When Pt5Ag in Cmmm (on the lattice of Pt5Cu) is calculated with HSE06, the electronic DOS in a window of about ±0.2 eV centered on the Fermi energy is 0.636 states/eV per atom. We ran evGW@r²SCAN on BeC2 in P42/mnm and found that its calculated bandgap is 3.50 eV.